Formula & Symmetry & System & measured & Functional & Result \\
\hline
NaTiS2 & P-3m1 & at 5 GPa & - & AM05 & density of states within about 0.2 eV of the Fermi level 0.505 states/eV per atom; mean Fermi velocity 3.704 10⁵ m/s \\
TiCoGe & Pnma, orthorhombic & - & - & PET-OMat-S (machine-learned potential) & bulk modulus 156 GPa \\
B$_{4}$NP$_{2}$As & P3m1, trigonal & at 5 GPa & - & hybrid DFT (HSE06) & volume 10.4 Å³ per atom \\
Al2NP & R3m & - & - & r²SCAN+D3(BJ) & volume 14.8 Å³ per atom \\
In$_{2}$Al$_{2}$As$_{3}$Sb & R3m, rhombohedral & on the lattice of In2Al2P3Sb & - & hybrid DFT (HSE06) & calculated smallest direct gap 0.522 eV \\
brookite titania & Pbca, orthorhombic & +2.25% shear strain between [010] and [001] & unstrained TiO2 (anatase, I41/amd): hole mass 0.8 m_e & DFT-PBEsol & hole mass (harmonic mean over directions) 1.478 m_e; energy relative to the unstrained cell 1.451 meV/atom; shear stress 1.937 GPa \\
C$_{12}$H$_{14}$MnN$_{4}$O$_{14}$ & P-1, triclinic & - & - & r²SCAN+rVV10 & lattice constant a 7.223 Å; lattice constant b 7.700 Å; lattice constant c 8.368 Å; density 1.980 g/cm³; mean distance to the nearest neighbour 1.163 Å; shortest distance from Mn to its first shell of neighbours 2.026 Å \\
TiPt$_{3}$S$_{3}$Te$_{4}$Se & Cm, monoclinic & +0.8% biaxial strain in the (100) plane & - & r²SCAN+D3(BJ) & density of states within about 0.4 eV of the Fermi level 0.249 states/eV per atom; energy relative to the unstrained cell 1.199 meV/atom; mean in-plane stress, positive in tension 1.065 GPa \\
SrMnSeO$_{6}$ & P312, trigonal & - & - & hybrid DFT (HSE06) & net magnetic moment 0.33 μB per atom \\
TaNbW$_{2}$Si$_{4}$C$_{8}$ & Cm, monoclinic & - & - & DFT (r2SCAN) & density of states within about 0.4 eV of the Fermi level 0.307 states/eV per atom \\
ordered SnS$_{0.2}$Te$_{0.8}$ & Imm2, orthorhombic & +1.5% biaxial strain in the (100) plane & - & PET-MAD-S 1.6 (machine-learned potential) & energy relative to the unstrained cell 2.486 meV/atom; mean in-plane stress, positive in tension 0.795 GPa \\
Cu$_{4}$InSn$_{2}$Sb & Pmm2, orthorhombic & - & - & DFT-PBEsol & volume 17.8 Å³ per atom \\